Computed values

crystal, space group, case, functional, specific surface energy [J/m2]
TaWSi4, "Cmmm, no. 65", "(010) surface, slab thickness = 4.0 Å", GGA-PBEsol, 2.5